DFT results

When RaPbBr4 in R-3m is calculated with DFT (r2SCAN), the D$_{calc}$ is 5.62 g/cm^3 and the E$_{hull}$ (compound itself excluded from the hull) is 30 meV atom⁻¹.